DFT results

With r2SCAN+rVV10 on rev-vdW-DF2 geometries, we obtain for an ordered monolayer of the phosphonic acid C12H27O3P (R-PO(OH)2 → RPO3H* + ½ H2, R = dodecyl) on clean TiC(100) surface (packing density 3.06 molecules/nm², 2 per supercell) (remark: not checked against measurements) a reaction energy per molecule (from the uncoated surface and the gas, negative if favourable) of -2.72 eV and a work function of the uncoated surface of 4.55 eV.
With optB88-vdW on rev-vdW-DF2 geometries, we obtain for an ordered monolayer of the thiol C8H18S (R-SH → RS* + H*, R = octyl, H* on a surface anion) on clean MgO(100) surface (packing density 4.55 molecules/nm², 2 per supercell) (remark: not checked against measurements; protons moved, so the layer isn't quite the equation's product) a reaction energy per molecule (from the uncoated surface and the gas, negative if favourable) of -1.50 eV.
Calculations on an ordered monolayer of the phosphonic acid C8H19O3P (R-PO(OH)2 → RPO3* + H2, R = octyl) on clean RuAl(110) surface (packing density 3.19 molecules/nm², 2 per supercell) with rev-vdW-DF2 (remark: not checked against measurements; r2SCAN+rVV10's magnetism here may be an artefact; the molecules pull a cation off the surface, and may etch it) yield a reaction energy per molecule (from the uncoated surface and the gas, negative if favourable) of -3.15 eV and a reaction energy per area (from the uncoated surface and the gas, negative if favourable) of -10.0 eV/nm².
With optB88-vdW on rev-vdW-DF2 geometries, we obtain for an ordered monolayer of the alcohol C12H26O (R-OH → RO* + H*, R = dodecyl, H* on a surface anion) on clean rutile GeO$_2$(110) slab (packing density 3.74 molecules/nm², 2 per supercell) (remark: not checked against measurements; sensitive to the slab's thickness; protons moved, so the layer isn't quite the equation's product) a reaction energy per molecule (from the uncoated surface and the gas, negative if favourable) of -2.84 eV.